Simulation summary

DFT-LDA predicts that Cd1 S2 Sn1 (P6̄m2, #187) (remark: doubtful: it includes the strain energy of another functional's geometry) has a formation energy per atom of -0.28 eV atom⁻¹.

SCAN gives Mn2 O5 Sr2 (Pbam, #55) (remark: not the ground state; doubtful: it includes the strain energy of another functional's geometry) a formation energy per atom of -2.68 eV atom⁻¹.

PBE+rVV10L gives B3 Ga3 N4 P2 (P3m1, #156) (remark: doubtful: it includes the strain energy of another functional's geometry) a formation energy per atom of 0.18 eV atom⁻¹.

DFT (PBE) predicts that Fe1 Mn1 Ni1 Pt1 (P2/m, #10) (remark: not the ground state; doubtful) has a formation energy per atom of -0.06 eV atom⁻¹.

BLYP gives Al2 In1 N6 Sc3 (P3m1, #156) (remark: doubtful: it includes the strain energy of another functional's geometry) a formation energy per atom of -1.29 eV atom⁻¹.

SevenNet-0 (machine-learned potential) predicts that Ca1 Pb2 Ti2 (P4/nmm, #129) has a formation energy per atom of 0.12 eV atom⁻¹.

PET-MAD-S 1.6 (machine-learned potential) gives Pt1 Ru2 (C2/c, #15) a formation energy per atom of 0.01 eV atom⁻¹.

DFT (PBEsol) predicts that ordered Mg₀.₂₅Cd₀.₅Hg₀.₂₅S (P1, #1) (ordered P1 structure with 67% unlike-atom pairs) has a formation energy per atom of -0.70 eV atom⁻¹.

DFT (PBEsol) predicts that Cd1 O3 Zn2 (P3m1, #156) has a formation energy per atom of -1.29 eV atom⁻¹.

SevenNet-0+D3(BJ) (machine-learned potential) gives Al1 Nb1 O6 Pb2 (Amm2, #38) (ordered Amm2 structure with 67% unlike-atom pairs) a formation energy per atom of -2.16 eV atom⁻¹.

DFT-LDA gives ordered GaSe₀.₅S₀.₅ (P3̄m1, #164) (ordered P3̄m1 structure with 17% unlike-atom pairs) (remark: doubtful: it includes the strain energy of another functional's geometry) a formation energy per atom of -0.61 eV atom⁻¹.

DFT (PBE) predicts that B2 In2 N3 P1 (Pmm2, #25) (remark: doubtful: it includes the strain energy of another functional's geometry) has a formation energy per atom of 0.24 eV atom⁻¹.

DFT-LDA predicts that Se1 Zr1 (P6₃/mmc, #194) has a formation energy per atom of -1.46 eV atom⁻¹.

DFT (PBEsol) predicts that rock salt CuCl has a formation energy per atom of -0.27 eV atom⁻¹. In experiments on CuCl (F-43m), the formation enthalpy is -135 kJ/mol, or -0.7 eV/atom (298 K).

RPBE predicts that Hf1 Mo1 N3 Ti1 (P3m1, #156) has a formation energy per atom of -1.22 eV atom⁻¹.

DFT (PBE) gives As4O4SeTe (C2/m) a formation energy per atom of -0.53 eV atom⁻¹.

SevenNet-l3i5 (machine-learned potential) gives Cu1 H2 K1 O2 (Amm2, #38) a formation energy per atom of -0.70 eV atom⁻¹.

WC gives Ca2LaSiP (P4mm) a formation energy per atom of -0.38 eV atom⁻¹.

PBE+U predicts that Gd2 Ge1 Ni3 Si1 (P2₁/c, #14) has a formation energy per atom of -0.60 eV atom⁻¹.

DFT (PBEsol) gives Ba1 Cu1 O4 Pb1 (I4mm, #107) a formation energy per atom of -1.32 eV atom⁻¹.

RPBE gives Co6 Ta7 (R3̄m, #166) a formation energy per atom of -0.23 eV atom⁻¹.

DFT (PBEsol) gives Sr2HfTiO6 (P4/mmm) (remark: doubtful: it includes the strain energy of another functional's geometry) a formation energy per atom of -3.48 eV atom⁻¹.

DFT (PBEsol) gives ordered CdS₀.₂₅Se₀.₅Te₀.₂₅ (P3m1, #156) a formation energy per atom of -0.51 eV atom⁻¹.

DFT (PBE) predicts that C1 K4 Se1 Zn1 (R3m, #160) has a formation energy per atom of 0.00 eV atom⁻¹.